Calculated properties

Calculations on InPd6Ba2As (space group R-3m) with r²SCAN yield an electrons per atom (filled shells, Ba 5p) of 6.0, a band centre from the Fermi level (filled shells, Ba 5p) of -13.67 eV, an electrons per atom (filled shells, Pd 4d) of 9.5, a band centre from the Fermi level (filled shells, Pd 4d) of -2.48 eV, an electrons per atom (filled shells, In 5s) of 1.2 and a band centre from the Fermi level (filled shells, In 5s) of -6.04 eV.
Calculations on PtSeS (space group P2_1/m) with r²SCAN+rVV10 yield an electrons per atom (filled shells, Pt 5d) of 8.3, a band centre from the valence band top (filled shells, Pt 5d) of -4.44 eV, an electrons per atom (filled shells, Se 4p) of 4.3, a band centre from the valence band top (filled shells, Se 4p) of -3.86 eV, an electrons per atom (filled shells, S 3p) of 4.4 and a band centre from the valence band top (filled shells, S 3p) of -3.92 eV.
Calculations on Rb2Cd2Be3F12 (space group P213) with r²SCAN yield an electrons per atom (filled shells, Rb 4p) of 6.0, a band centre from the valence band top (filled shells, Rb 4p) of -6.84 eV, an electrons per atom (filled shells, Cd 4d) of 10, a band centre from the valence band top (filled shells, Cd 4d) of -4.24 eV, an electrons per atom (filled shells, F 2p) of 5.7 and a band centre from the valence band top (filled shells, F 2p) of -1.54 eV.
With r²SCAN, we obtain for CuPt8Y3 (space group R3m) an electrons per atom (filled shells, Y 4d) of 2.0, a band centre from the Fermi level (filled shells, Y 4d) of -3.17 eV, an electrons per atom (filled shells, Pt 5d) of 9.0, a band centre from the Fermi level (filled shells, Pt 5d) of -3.54 eV, an electrons per atom (filled shells, Cu 3d) of 9.8 and a band centre from the Fermi level (filled shells, Cu 3d) of -2.18 eV.
Calculations on CaNpP2O8 (space group C2) with r²SCAN+U yield an electrons per atom (filled shells, Np 6d) of 1.3, a band centre from the valence band top (filled shells, Np 6d) of -4.36 eV, an electrons per atom (filled shells, Np 5f) of 3.6, a band centre from the valence band top (filled shells, Np 5f) of -0.82 eV, an electrons per atom (filled shells, P 3p) of 1.0 and a band centre from the valence band top (filled shells, P 3p) of -5.27 eV.
Calculations on Ir3Y3Si (space group C2/m) with r²SCAN yield an electrons per atom (filled shells, Y 4d) of 2.0, a band centre from the Fermi level (filled shells, Y 4d) of -2.49 eV, an electrons per atom (filled shells, Ir 5d) of 8.2, a band centre from the Fermi level (filled shells, Ir 5d) of -2.71 eV, an electrons per atom (filled shells, Si 3p) of 2.8 and a band centre from the Fermi level (filled shells, Si 3p) of -4.23 eV.
Calculations on W4V2Nb3 (space group P-3m1) with r²SCAN yield an electrons per atom (filled shells, Nb 4d) of 4.3, a band centre from the Fermi level (filled shells, Nb 4d) of -2.12 eV, an electrons per atom (filled shells, V 3d) of 3.8, a band centre from the Fermi level (filled shells, V 3d) of -1.46 eV, an electrons per atom (filled shells, W 5d) of 5.0 and a band centre from the Fermi level (filled shells, W 5d) of -2.06 eV.
With r²SCAN, we obtain for CsGa3Se2O6F6 (space group P6_3mc) an electrons per atom (filled shells, Cs 5p) of 6.0, a band centre from the valence band top (filled shells, Cs 5p) of -5.37 eV, an electrons per atom (filled shells, Ga 4s) of 0.5, a band centre from the valence band top (filled shells, Ga 4s) of -6.44 eV, an electrons per atom (filled shells, Ga 4p) of 0.7 and a band centre from the valence band top (filled shells, Ga 4p) of -4.48 eV.